DFT results

Formula, Symmetry, System, Theory, Vacuum work function [eV]
orthorhombic NdAg6Zn6 (121) surface, Immm, -, DFT (r2SCAN), 4.08
orthorhombic Ba2PdCu (001) surface, Pmmn, -, DFT (r2SCAN), 1.96
monoclinic YPd8Au2 (100) surface, C2/m, -, DFT (r2SCAN), 5.00
ZrFeP, Pnma, "(210) surface, no spin", r2SCAN+rVV10, 4.00
orthorhombic La2MgCo2 (010) surface, Cmmm, -, DFT (r2SCAN), 3.25
NiAs-type CoAs (20-21) surface, -, -, DFT (r2SCAN), 4.81
monoclinic Zr2CoP (012) surface, P21/m, nonmagnetic calculation, DFT (PBEsol), 3.97
Heusler CuAuZn2 (331) surface, -, -, DFT (r2SCAN), 4.55